DFT results

formula	system	functional	remark	result
Si2H6 adsorbed on (112)-oriented, Si-terminated tetragonal MoSi2 after predeposition of 16.9 Si atoms per nm²	periodic surface cell of 1.24 square nanometres	r2SCAN+rVV10//rev-vdW-DF2	the same calculation in rev-vdW-DF2 missed its lab check on clean surfaces; the surface itself rearranges; the layer rearranges into a lower form than its reference; the layer has a lower arrangement that the search missed	chemisorption or physisorption energy (negative if bound) -0.46 eV; adsorption energy penalty vs. the clean surface (positive = weaker binding) -0.08 eV
the reaction Al(Me-amd)Cl2* → Al(Me-amd)Cl* + Cl* on Al/Rh-terminated RhAl(110)	Me-amd: N,N'-dimethylacetamidinate	rev-vdW-DF2	this method missed its lab check	activation energy from the adsorbed reactant 0.07 eV; Ea,app (from the gas-phase reactant) -1.75 eV